rev-vdW-DF2 gives Sn3SiS4Se4 (space group P2/m) (under biaxial strain of +1.5% in the (100) plane, other dimensions fixed) a mean electron effective mass of 0.35 electron masses. rSCAN gives SnGeSi4N8 (space group I-4) a mean electron effective mass of 0.43 electron masses. rev-vdW-DF2 predicts that ZrTeSe4 (space group C2/m) (+1.5% biaxial strain in the (100) plane) has a mean electron effective mass of 0.11 electron masses. PBEsol predicts that Ge2N2O (space group Cmc21) (shear strain of +3.38% between the [100] and [010] directions) has a mean electron effective mass of 0.32 electron masses. HSE06 gives Rh4P4Se3S (space group R3) (remark: doubtful) a mean electron effective mass of 1.16 electron masses. r2SCAN+rVV10 gives Sr2ScIn3O8 (space group R-3m) (using the Sr2In3GaO8 cell parameters) a mean electron effective mass of 0.34 electron masses. LMBJ predicts that BaAlBO3F2 (space group P63/m) has a mean electron effective mass of 1.33 electron masses. r2SCAN+rVV10 gives C6H6O7 (space group P212121) (2 GPa) (remark: doubtful) a mean electron effective mass of 4.70 electron masses. PBEsol predicts that B1 ZnO (-1.5% axial strain in the [111] direction) has a mean electron effective mass of 0.19 electron masses. Measurements on unstrained ZnO (wurtzite, P63mc) find an electron mass of 0.28 m_e (isotropic). rev-vdW-DF2 predicts that PSeCl (space group P21/m) has a mean electron effective mass of 0.51 electron masses. LDA predicts that Cs2Rb2HgSb2 (space group R-3m) has a mean electron effective mass of 0.26 electron masses. LDA gives SrPbBi4O8 (space group Cm) (using the BaSrBi4O8 cell parameters) a mean electron effective mass of 0.48 electron masses. PBEsol gives Na2Bi2O2SSe (space group Cmm2) (Cmm2 order) (remark: doubtful: it relaxed to a cell whose proportions differ from the given one's by over 8%) a mean electron effective mass of 0.24 electron masses. LDA predicts that MgSe (space group R-3m) has a mean electron effective mass of 0.23 electron masses. PBEsol gives SrMg2Sb2O8 (space group R-3) ((0001)-plane biaxial strain: +0.75%) a mean electron effective mass of 0.33 electron masses. PBEsol gives ScBiO4 (space group Cmmm) a mean electron effective mass of 0.22 electron masses. HISS gives C10H4I2N4S4 (space group P21/c) a mean electron effective mass of 1.18 electron masses. rVV10 gives CB4Cl6O (space group R3m) (0.5 GPa) (remark: doubtful) a mean electron effective mass of 1.99 electron masses. rev-vdW-DF2 gives S (space group P-1) (0.5 GPa) (remark: doubtful) a mean electron effective mass of 1.02 electron masses. HSE06+D3 predicts that C3H3N7O3 (space group P-1) ((100)-plane biaxial strain: -0.8%) has a mean electron effective mass of 7.81 electron masses. PBEsol predicts that Mg3STe2 (space group Imm2) has a mean electron effective mass of 0.20 electron masses. mBJ gives Hf2N2Se (space group P63/mmc) (under biaxial strain of +1.6% in the (0001) plane, other dimensions fixed) a mean electron effective mass of 0.46 electron masses. optB88-vdW predicts that β-Zn2V2O7 (space group C2/m) (remark: doubtful: the cells may differ in a second way, such as a distortion that only some of them made, so their differences needn't come from the stated change) has a mean electron effective mass of 1.31 electron masses. r2SCAN-L predicts that SrSnN2O8 (space group C2/m) has a mean electron effective mass of 0.71 electron masses. r2SCAN+D3(BJ) predicts that C8H10N2O6 (space group P1) (+2.4% uniaxial strain along [100], other dimensions held) (remark: doubtful) has a mean electron effective mass of 5.15 electron masses. r2SCAN gives In4Ga2P3As3 (space group P-4m2) a mean electron effective mass of 0.05 electron masses. r2SCAN+rVV10 predicts that Ca2TiSnO6 (space group Fm-3m) (using the Pb2TiSnO6 cell parameters) (remark: doubtful) has a mean electron effective mass of 2.44 electron masses. rev-vdW-DF2 predicts that hexagonal Ge2Bi2Te5 has a mean electron effective mass of 0.13 electron masses. MS2 predicts that Sr2Y2O5 (space group P4/mmm) has a mean electron effective mass of 0.38 electron masses. PBEsol gives CsPtO6I (space group P312) a mean electron effective mass of 1.39 electron masses. r2SCAN+D3(BJ) gives C18H4I4N4S4 (space group P-1) (2 GPa) (remark: doubtful) a mean electron effective mass of 1.15 electron masses. r2SCAN predicts that K3AuS2 (space group R32) has a mean electron effective mass of 0.55 electron masses.